formula & space group & method & remark & result \\
\hline
cobalt monoboride & Pnma, orthorhombic & HSE06 + spin-orbit coupling & - & undoped carriers of each sign (300 K) 4.9e+18 per cm³; undoped carriers of each sign (600 K) 6.9e+19 per cm³; undoped carriers of each sign (900 K) 2.3e+20 per cm³ \\
As2P & C2/m & r2SCAN + spin-orbit coupling & The undoped crystal's own electrons and holes change the coefficient by 10 μV/K or more up to 10¹⁸ per cm³ at 900 K, and the second set's often at heavier doping and lower temperature too. Those values hang on the gap, and on giving electrons and holes the same relaxation time. r2SCAN usually makes a gap too narrow. HSE06 gives these bands a gap of 1.47 eV & undoped carriers of each sign (600 K) 1.3e+15 per cm³; undoped carriers of each sign (900 K) 1.2e+17 per cm³ \\
yttrium bismuth selenide (YBiSe$_3$) & P2$_1$/m, monoclinic & r2SCAN + spin-orbit coupling & The undoped crystal's own electrons and holes change the coefficient by 10 μV/K or more up to 10¹⁸ per cm³ at 900 K, and the second set's often at heavier doping and lower temperature too. Those values hang on the gap, and on giving electrons and holes the same relaxation time. r2SCAN usually makes a gap too narrow. HSE06 gives these bands a gap of 1.04 eV & undoped carriers of each sign (600 K) 1.6e+16 per cm³; undoped carriers of each sign (900 K) 5.6e+17 per cm³ \\
beryllium zinc tin arsenide (BeZnSn$_2$As$_4$) & I-42m, tetragonal & HSE06 + spin-orbit coupling & - & undoped carriers of each sign (600 K) 9.2e+15 per cm³; undoped carriers of each sign (900 K) 2.4e+17 per cm³ \\
BiCuSCl$_2$ & Cmcm, orthorhombic & HSE06 + spin-orbit coupling & - & undoped carriers of each sign (600 K) 1.1e+15 per cm³; undoped carriers of each sign (900 K) 1.3e+17 per cm³ \\
Cd$_2$GeSiAs$_4$ & I-4, tetragonal & HSE06 + spin-orbit coupling & - & undoped carriers of each sign (600 K) 3.2e+14 per cm³; undoped carriers of each sign (900 K) 2.1e+16 per cm³ \\
ordered InAs$_{0.75}$P$_{0.25}$ & Pmm2, orthorhombic & r2SCAN + spin-orbit coupling & The undoped crystal's own electrons and holes change the coefficient by 10 μV/K or more up to 10¹⁸ per cm³ at 600 K and up to 10¹⁹ at 900 K, and the second set's often at heavier doping and lower temperature too. Those values, of which some even have their sign reversed, hang on the gap, and on giving electrons and holes the same relaxation time. r2SCAN usually makes a gap too narrow. HSE06 gives these bands a gap of 0.59 eV & undoped carriers of each sign (300 K) 5.1e+15 per cm³; undoped carriers of each sign (600 K) 2.7e+17 per cm³; undoped carriers of each sign (900 K) 1.4e+18 per cm³ \\
rock salt dysprosium antimonide & - & r2SCAN + spin-orbit coupling & The undoped crystal's own electrons and holes change the coefficient by 10 μV/K or more up to 10²¹ per cm³ at 300 K, up to 10²¹ at 600 K and up to 10²¹ at 900 K, and the second set's often at heavier doping and lower temperature too. Those values, of which some even have their sign reversed, hang on the overlap, and on giving electrons and holes the same relaxation time. r2SCAN can close a real gap. In the DFT code and without spin-orbit coupling, HSE06 gives these bands no gap & undoped carriers of each sign (300 K) 4.8e+20 per cm³; undoped carriers of each sign (600 K) 5e+20 per cm³; undoped carriers of each sign (900 K) 5.3e+20 per cm³ \\